Computed values

* Y6In2C in Fm-3m, (111) facet, 11.2 Å film: r²SCAN+D3(BJ)-ATM+SOC WF 3.64 eV
* WSb2S in C2/m, (010) surface, 7.9 Å film: vdW-DF3-opt1 WF 4.52 eV
* Nb8Pt in I4/mmm, (100) facet, 9.7 Å film: HSE06 WF 3.53 eV
* YCo2Ge2 in I4/mmm, (100) facet, 7.8 Å film: r2SCAN WF 4.42 eV
* IrIn3 in Pnma, (100) facet, 11.2 Å film: PBEsol WF 4.37 eV
* BaIr in P6_3/mmc, (11-20) facet, 5.3 Å film: r2SCAN (remark: doubtful) WF 1.69 eV
* VIrCuGa in F-43m, (110) facet, 18.9 Å film: BEEF-vdW WF 4.87 eV
* Bi4Sb2S2Te7, Cd_Bi (site 2 of 4) in a sheet, 12.5% Cd: rev-vdW-DF2 (remark: doubtful) WF 5.59 eV